Computed values

compound & symmetry & case & functional & result \\
\hline
triclinic Cu13Ga2(03-1) surface & P-1 & - & the study of adsorption in BEEF-vdW (on RPBE's structures) & σ(E_ads) of OH from the BEEF-vdW ensemble 0.22 eV; BEEF-vdW ensemble uncertainty in the Cl adsorption energy 0.13 eV; σ_BEEF-vdW(ΔE_ads(Cl) − ΔE_ads(OH)) 0.17 eV \\
monoclinic titanium(III) sulfide & C2/m & - & r²SCAN & weighted surface energy of the Wulff shape 0.50 J m-2; Wulff area ratio A_{hkl}/A_total for the dominant form 50 %; flatness of the Wulff polyhedron 1; elongation of the Wulff polyhedron 1.03; sphericity of the equilibrium crystal shape 0.85; formation energy E_f of 5 nm NPs -1.542 eV atom⁻¹ \\
orthorhombic Ti3InO & Cmcm & - & r2SCAN+rVV10 & ρ 6.19 g/cm^3; E_hull (compound itself excluded from the hull) 25 meV per atom; crystal binding energy relative to isolated atoms 5.36 eV atom⁻¹; density of states at the Fermi level 0.52 per eV per atom \\
rhombohedral CaSb2Te4 & R3m & - & r²SCAN & ρ 5.74 g/cm^3; crystal binding energy relative to isolated atoms 2.83 eV atom⁻¹ \\
MnCo2Al4 & I4/mmm & - & r²SCAN & average volume per atom 12.6 Å3/atom \\
tetragonal Gd5Ni2Bi & I4/mcm & - & r²SCAN & largest local moment 7.39 μB; saturation magnetisation μ_0M_s 2.21 T; Fermi-level spin polarization magnitude 39 %; FM stabilisation energy against the most favourable competing order 28 meV per magnetic atom \\
monoclinic Rb2GeS3 & C2/m & - & HSE06+D3 & calculated band gap 3.42 eV \\
orthorhombic erbium manganite & Pnma & - & r2SCAN+U & E_f(V_O) at the surface 3.87 eV \\
Na3Ca3AlP4 & P63mc & V on Al's site & the study of a defect (r2SCAN, against HSE06's band edges) & formation energy of the defect with the Fermi level at mid-gap, under growth conditions that favour it 0.29 eV \\
β-cobalt pyroarsenate & C2/m & - & r²SCAN & largest local moment 2.58 μB; saturation magnetisation μ_0M_s 0.00 T; FM stabilisation energy against the most favourable competing order -17 meV per magnetic atom \\
monoclinic Sr2(O2)F2(001) surface & C2/m & - & r2SCAN+rVV10 & VBM depth below vacuum 4.92 eV \\
orthorhombic Dy2FeN3 & Immm & - & r2SCAN+U & average volume per atom 12.7 Å3/atom \\
tetragonal MgPdZn2 & I4/mmm & - & r2SCAN+rVV10 & B_0 111 GPa \\
monoclinic FeNbTe2 & P21/c & - & r2SCAN+rVV10 & ρ 7.05 g/cm^3; E_hull (compound itself excluded from the hull) 50 meV per atom; crystal binding energy relative to isolated atoms 4.54 eV atom⁻¹; density of states at the Fermi level 0.27 per eV per atom \\
hexagonal Li2Fe3SbO8 & P63mc & - & r2SCAN+U & ρ 4.87 g/cm^3; E_hull (compound itself excluded from the hull) 16 meV per atom \\
Ta15Al & Pm-3m & - & r²SCAN & net magnetization 0.00 μB/atom \\
Sb2TeSe2 & R-3m & - & r2SCAN+D4 & calculated direct gap E_g^dir 0.66 eV \\
monoclinic Mn2As3O6Cl & P2/c & - & r2SCAN+U+rVV10 & average volume per atom 15.7 Å3/atom \\
TiRuAs & Ima2 & (110) surface & RPBE & adsorption energy of intact H2 (RPBE) -0.18 eV \\
monoclinic HfTeO5 & C2/c & - & r2SCAN+rVV10 & formation enthalpy -2.25 eV atom⁻¹ \\
orthorhombic HfMnSi & Pnma & elements: metals & r²SCAN & minimum site-exchange energy of two unlike atoms 2.81 eV \\
trigonal Sc6O & P-31m & - & r2SCAN+rVV10 & shear modulus μ 46 GPa; Young's modulus of elasticity 114 GPa \\
elpasolite-type (NH4)2NaInF6 & - & - & DD-r2SCANH with spin-orbit coupling & E_g^dir − E_g (DD-r2SCANH) 0.04 eV \\
cubic Cr3RhN(110) surface & Pm-3m & - & GGA-PBEsol & work function Φ 3.77 eV \\